Calculated properties

- GaBr2 (gallium dibromide) (No. 12): G0W0+BSE optical reflectance for 589 nm light 12.17 %, index of refraction n for 589 nm light 2.071